First-principles data

In$_2$Ge$_2$Te$_5$ (space group P1, #1)
functional: r2SCAN+rVV10
mass density: 5.85 g/cc
energy above the convex hull of competing phases: 36 meV per atom
cohesion energy: 3.12 eV per atom
DOS at E$_F$: 0.07 per eV per atom

ruthenium vanadium oxide (Ru$_2$VO$_5$) (space group Pmn2$_1$, #31)
functional: r2SCAN+U
mass density: 6.61 g/cc
energy above the convex hull of competing phases: 52 meV per atom
DOS at E$_F$: 0.31 per eV per atom

ordered Hf$_{0.75}$Ti$_{0.25}$C (space group Pm-3m, #221)
functional: PBEsol+DMFT at 600 K with a fixed double counting
smaller of the magnetic-ion shares of the valence and conduction band edge states in DMFT, taken as 0 when no gap exists or a wide band sets it: 0.00 %

rhodium arsenide (RhAs$_4$) (space group R-3m, #166)
functional: r2SCAN+rVV10
magnetization M: 0.00 μB per atom

calcium lanthanum nitride (Ca$_3$La$_2$N$_4$) (space group Cc, #9)
functional: r²SCAN
mass density: 4.30 g/cc
energy above the convex hull of competing phases: 45 meV per atom
cohesion energy: 4.86 eV per atom

hafnium iron silicide (HfFe$_4$Si$_2$) (space group Pnnm, #58), (211) face
functional: r²SCAN
specific surface energy: 2.24 J/m2

BeThN2 (space group I-42d), (301) surface
functional: r²SCAN
specific surface energy: 0.20 J/m2

FeHfNS$_2$ (space group P-3m1, #164)
functional: r2SCAN+rVV10
atomic volume: 17.3 A^3/atom

IrPtSnSiSb (space group P2$_1$, #4)
functional: r2SCAN+rVV10
magnetization M: 0.00 μB per atom

PNTe (space group P1, #1)
functional: r2SCAN+rVV10
mass density: 4.84 g/cc
energy above the convex hull of competing phases: 99 meV per atom
cohesion energy: 3.76 eV per atom
DOS at E$_F$: 0.18 per eV per atom

platinum germanide (Pt$_3$Ge$_2$) (space group Pnma, #62)
functional: r²SCAN
magnetization M: 0.00 μB per atom

barium germanide (BaGe$_2$) (space group P-3m1, #164)
functional: r²SCAN
mass density: 5.60 g/cc
cohesion energy: 3.87 eV per atom
DOS at E$_F$: 0.097 per eV per atom
experiment: BaGe2 (orthorhombic BaSi2 type, Pnma): density 5.14 g/cm³

indium tantalum nitride (InTa$_3$N$_6$) (space group Cmcm, #63)
functional: r²SCAN
mass density: 9.22 g/cc
energy above the convex hull of competing phases: 214 meV per atom
cohesion energy: 6.33 eV per atom

YZr$_4$O$_3$N$_3$I$_4$ (space group Pmm2, #25)
functional: r2SCAN+rVV10
atomic volume: 21.6 A^3/atom

yttrium beryllium silicide (Y$_2$BeSi$_2$) (space group P4/mbm, #127)
functional: r²SCAN
mass density: 4.16 g/cc
energy above the convex hull of competing phases: 221 meV per atom
cohesion energy: 4.85 eV per atom
DOS at E$_F$: 0.25 per eV per atom

intermetallic SrTa$_3$Au (space group P4/nmm, #129)
functional: r²SCAN
ΔE$_f$: -0.01 eV per atom

vanadium nickel antimonide (V$_3$NiSb$_5$) (space group Pm, #6)
functional: r2SCAN+rVV10
mass density: 7.53 g/cc
energy above the convex hull of competing phases: 44 meV per atom
cohesion energy: 3.96 eV per atom
DOS at E$_F$: 0.31 per eV per atom

Cs$_2$SbICl$_5$(101) (space group P4/mmm, #123)
functional: r²SCAN
valence band maximum below the vacuum level: 5.28 eV

nickel oxide (NiO) (space group P6$_3$/mmc, #194)
functional: r²SCAN
theoretical band gap E$_g$: 2.19 eV
experiment: NiO (phase not stated): band gap 3.6 eV (approximate, p-type)

AsF$_5$(10-11) (space group P6$_3$/mmc, #194)
functional: r2SCAN+rVV10
specific surface energy: 0.11 J/m2

rhombohedral perovskite LaCoO$_3$
functional: a test of r2SCAN+U's magnetic order (no splitting calculated)
remark: not an altermagnet
HSE06 mean altermagnetic band splitting: 0.000 eV

zinc manganese iron oxide (Zn$_4$MnFe$_3$O$_8$) (space group P1, #1)
functional: r2SCAN+U
atomic volume: 12.3 A^3/atom

K3OsNb2O6(BO3)2 (space group Amm2)
functional: r²SCAN
ΔE$_f$: -2.41 eV per atom

lanthanum nickel oxide (La$_3$NiO$_4$) (space group P-3m1, #164)
functional: r²SCAN
atomic volume: 16.6 A^3/atom